DFT results

4H-SiC (P63mc), interstitial C, 4H polytype, charge -1, Cs symmetry, local vibrational mode: the 3rd highest of 4, mostly of atoms other than the defect's C | RPBE at r2SCAN's lattice | harmonic frequency ω 991 cm⁻¹
gaseous ZrH(OMe)3 | PBE0-D3(BJ) | total dipole moment 2.90 D | highest occupied molecular orbital (HOMO) energy -7.35 eV | theoretical HOMO–LUMO gap 7.01 eV | zero-point vibrational energy (ZPVE) 341.6 kJ mol⁻¹ | standard molar entropy at 298 K 464 J/(mol K) | ω of the strongest IR band (harmonic) 1206 cm⁻¹
rock salt GaN with O on 6.25% of the anion sites and compensating vacancies on 2.08% of the cation sites, stress-free, Ga47N45O3 cell | r2SCAN (remark: not checked against measurements) | unit-cell edge length a 4.218 Å
monoclinic hafnium dioxide, calcium-for-hafnium substitution, net spin 0 μB at charge 0 and 1 μB at charge -1, in a metastable form at charge -1 | DD-r2SCAN (remark: one charge is never the lowest (negative U); one vibration describes it poorly; such values missed their lab check) | effective vibrational energy ħΩ of the charge 0 state along the 0/-1 configuration coordinate 76 meV | S (q = -1, from the q = 0 geometry) 100 | effective vibrational energy ħΩ of the charge -1 state along the 0/-1 configuration coordinate 43 meV
non-crystalline In–Ga–Zn oxide with [In]:[Ga]:[Zn] = 3:1:1, Zn atom (bonded to 4 O; 2.47 Å from the defect) at an O vacancy (charge 0; the missing O was bonded to 2 In, 1 Ga and 1 Zn; nearest metals In at 1.4 Å, Ga at 1.7 Å, Zn at 2.5 Å, In at 2.5 Å and In at 3.7 Å) | HSE06 on r2SCAN geometries (remark: such values missed their lab check; a learned potential made the glass) | C_Q(⁶⁷Zn) -30.7 MHz
uncharged 180° domain wall in an SnS-type monolayer of SnS, started on a row with an upper metal, two walls per 10 cells | r2SCAN+rVV10 (remark: not checked against measurements; the wall may be at a saddle, and functionals differ widely) | σDW (negative if stripe domains are more stable) 58.39 meV/Å | wall width (from the steepest gradient between rows) 6.0 Å | polar displacement ratio u_max/u0 (peak between walls over uniform layer) 1
the gas-phase reaction cyclo[C(C(CH2)(CH3))CHCHC(CH3)CHCH] → cyclo[C(C(CH2)2)CHCHC(CH3)CHCH] + H | a collision-limit estimate on ωB97M(2)//PBE0-D3(BJ) with Lindemann falloff (remark: not checked against measurements) | log10 of an upper bound on the rate constant in s⁻¹ at 300 °C, in 100 Pa of N₂ -17.3
V_O–N complex near the a-HfO₂/a-In₃GaZn₂O₈ interface, 0.5 Å into the amorphous In3GaZn2O8 from interface 1 | HSE06 (remark: one site in one model) | total spin magnetisation in charge state +4 1 μ_B | length of the shortest bond formed by the N atom, with O, charge state +4 1.319 Å | net atomic charge on the N atom from IAO population analysis, charge state +4 0.14 e | maximum on-site spin moment from Hirshfeld partitioning, on N, charge state +4 0.55 μ_B
Si(100)-(2×1), with one OH and one H on each dimer, and every OH on the same side of the row, reaction O-H* + AlCl3 → O-AlCl2* + HCl (first ligand exchange), 1.18 nm² cell | RPBE//r2SCAN+rVV10 (remark: r2SCAN+rVV10 missed its lab check on barriers) | E_act (adsorbed reactants → TS) 0.77 eV | energy of the transition state with respect to the infinitely separated reactants -0.03 eV | back-reaction barrier from the surface-bound products 0.48 eV
amorphous In-Zn oxide (In:Zn = 1:3), Zn atom (neighbours O at 1.90, 2.06, 2.09 and 2.10 Å; H at 1.72 Å; nearest metal Zn at 2.86 Å; 1.72 Å from the defect) at interstitial H (charge 0; as H on metal; nearest metals Zn at 1.7 Å, Zn at 2.0 Å, Zn at 2.0 Å, Zn at 2.7 Å and Zn at 3.1 Å) | r2SCAN (remark: a learned potential made the glass; the structure isn't a minimum in HSE06; the isotropic part lacks core polarization; this form is never the stable one in HSE06) | A_iso(⁶⁷Zn) 33.3 MHz | ⁶⁷Zn HFC tensor principal value of least magnitude 19.8 MHz | intermediate-magnitude principal component of the zinc-67 hyperfine interaction 30.6 MHz | principal ⁶⁷Zn hyperfine coupling constant of largest magnitude 49.5 MHz
zinc blende ZnO with Ti on 2.08% of the cation sites and compensating vacancies on 2.08% of the cation sites, stress-free, one quasi-random Zn46TiO48 cell | HSE06 on r2SCAN+rVV10 geometries (remark: this method missed its lab check) | theoretical energy gap (counting any defect levels) 2.33 eV
SiGe (F-43m) with Al on 0.926% of the Ge sites (2.2×10²⁰ cm⁻³), ordered alloy, periodic array of neutral dopants, at the undoped r2SCAN lattice, no spin-orbit coupling | LAK on r2SCAN geometries (remark: not checked against measurements) | free holes per dopant 1